First-principles data

* ordered In0.25Ga0.75As0.5Sb0.25P0.25 (Pm): HSE06 computed band gap 0.2 eV
* GaAl2P3 (Imm2), -1% strain applied along the [100] axis: r2SCAN computed band gap 1.8 eV